Calculated properties

La6AsP2Sb3 [C2/m] / GGA-PBEsol / volume: 30 Å³/atom
cubic CrMgBa₂O₆ [Fm3̄m] / GGA-PBEsol / volume: 12 Å³/atom
tetragonal Ni₂YGeSb [I4mm] / HSE / energy of formation: -0.7 eV/atom
orthorhombic CrW₂Ta [Imm2] / HSE (remark: without LO-TO splitting) / top optical phonon: 317 cm-1
rhombohedral SnInAg₂Sb₂ [R3m], [0001] axis strained uniaxially by -2.25% / GGA-PBEsol / lowest optical phonon at the zone centre (negative if imaginary): 34.89 cm⁻¹
orthorhombic Hg₃BeS₂Se₂ [Fmm2], under biaxial strain of -2% in the (001) plane / TM / volume: 24 Å³/atom
Ca2ZnTe3 [P6322] / r²SCAN (remark: doubtful: the cell and its end members may not have kept one structure) / energy of mixing from CaTe and ZnTe in the P63/mmc structure: 84.07 meV/atom
SrS3 [P-421m] / GGA-PBEsol / elastic constant C13: 21.45 GPa / elastic constant C33: 80.96 GPa / elastic constant C44: 28.97 GPa / Poisson's ratio (Hill average): 0.234 / longitudinal speed of sound in a polycrystal: 4.879 km/s / transverse speed of sound in a polycrystal: 2.877 km/s
B33 NiHf [Cmcm] / HSE / calculated band gap: 0.0 eV
cubic CoMnCrSi [F4̄3m] / GGA-PBEsol (remark: doubtful) / elastic constant C12: 178.7 GPa / elastic constant C44: 145.7 GPa / largest spin moment on one atom: 2.411 μB / Poisson's ratio (Hill average): 0.296 / longitudinal speed of sound in a polycrystal: 7.005 km/s / transverse speed of sound in a polycrystal: 3.773 km/s
TiCo2Pt [P4/mmm], -2.25% biaxial strain in the (001) plane, other dimensions held / SevenNet-l3i5 (machine-learned potential) / energy relative to the unstrained cell: 20.38 meV/atom / mean in-plane stress, positive in tension: -11.76 GPa
TaPd2Ga [P4/mmm] / OFR2 / calculated band gap: 0.0 eV
ZnHfN2 [I-42d] / GGA-PBEsol / transverse speed of sound in a polycrystal: 2.385 km/s / elastic Debye temperature: 337.6 K
tetragonal Ag₂CaSiS₄ [I4̄2m] / vdW-DF-C09 (remark: doubtful: it relaxed to a cell whose proportions differ from the given one's by over 8%) / hole mass (harmonic mean over directions): 0.627 m_e
trigonal Mo₂Ge [P3̄1m] / GGA-PBEsol / energy of formation: 0.4 eV/atom
Mg2CdZnSe4 [P-4m2], -1% biaxial strain in the (110) plane / r²SCAN / volume: 26 Å³/atom
hexagonal Al₃In₂CuSc₃ [P6̄2m] / PET-OMAD-S (machine-learned potential) / lowest optical phonon at the zone centre (negative if imaginary): 111.8 cm⁻¹
tetragonal ordered CdS₀.₂Te₀.₈ [I4̄], [001]–[110] shear strain: +3.38% / HSE (remark: without LO-TO splitting) / top optical phonon: 251 cm-1
tetragonal Ag₃Y₂ [I4/mmm] / HISS / volume: 23 Å³/atom
CaAl2Se4 [Cccm] / PET-OMAD-S (machine-learned potential) / volume: 24 Å³/atom
rhombohedral ordered KSn₀.₅Ge₀.₅Br₃ [R3] / r²SCAN (remark: doubtful: this method may have relaxed the cell to another structure than the given one) / static permittivity: 8
TiTaNbC3 [P4mm] / GGA-PBEsol / energy of formation: -0.8 eV/atom
LiCaAs [P-6m2] / r²SCAN+D3(BJ) / hole mass (harmonic mean over directions): 0.732 m_e
orthorhombic MoSnGe₂ [Pmc2₁] / PET-OMat-S (machine-learned potential) / lowest optical phonon at the zone centre (negative if imaginary): -29.58 cm⁻¹
Li2PtIn [F-43m] / SevenNet-l3i5 (machine-learned potential) / energy of formation: -0.6 eV/atom
BeOsSn [I4mm] / PET-OMat-S (machine-learned potential) / volume: 15 Å³/atom
orthorhombic Mg₂BaS₃ [Immm] / HSE / lattice constant a: 4.092 Å / lattice constant b: 5.203 Å / lattice constant c: 12.98 Å / density: 3.390 g/cm³ / mean distance to the nearest neighbour: 2.617 Å / mean distance from S to its 2 nearest neighbours: 2.489 Å
rhombohedral La₂Ge₂Se [R3̄m], at a pressure of 8 GPa / HSE (remark: without LO-TO splitting) / top optical phonon: 223 cm-1
triclinic ordered PbHg₂Se₁.₅S₁.₅ [P1], under biaxial strain of +1% in the (001) plane / optB88-vdW / calculated band gap: 1.1 eV
trigonal B₆P₂AsSb₃ [P3m1], under biaxial strain of -1.6% in the (101̄0) plane / HISS / calculated band gap: 0.6 eV
tetragonal SbAsO₄ [I4₁md] / MS-B86bl / mean electron mass: 0.68 m_e
tetragonal ZnAgCuGeS₄ [I4̄] / r²SCAN / hole mass (harmonic mean over directions): 0.380 m_e / highest zone-centre vibration of the computed cell: 365.8 cm⁻¹ / energy of mixing from Cu2ZnGeS4 and Ag2ZnGeS4 in the I-42m structure: 11.92 meV/atom